Computed values

| crystal | case | functional | remark | migration barrier of the pair of substitutional W and a vacancy on Ru sites (along [2-1-10]) [eV] | migration barrier of the pair of substitutional W and a vacancy on Ru sites (along [01-10]) [eV] |
|---|---|---|---|---|---|
| W diffusion along the coincidence interface of Ru(0001) with N-terminated TiN(111) | matched at 16:13 surface cells, rotated by 13.9°, TiN strained by 0.3% and 0.3% | DFT (r2SCAN) | this method missed its lab check; an idealized interface | 2.70 | 2.70 |